Calculated properties

Compound  Case  Method  Remark  s contribution to the local spin moment in the PAW sphere [electrons]  Spin-up minus spin-down p occupancy of the atom's PAW sphere [electrons]
amorphous InGaZnO4 (cooled at 270 K/ps)  O atom (neighbours Zn at 1.97 Å (which has 4 O), In at 2.18 Å (6 O), In at 2.21 Å (5 O), In at 2.27 Å (4 O); 2.56 Å from the defect) at an O vacancy holding one H (charge 0; as H on metal; the missing O was bonded to 2 In and 1 Ga; nearest metals In at 2.0 Å, Zn at 2.2 Å, Zn at 2.6 Å, Zn at 2.7 Å and Ga at 2.9 Å)  LAK on r2SCAN geometries  a learned potential made the glass; it may ionize in a larger cell  0.015  0.080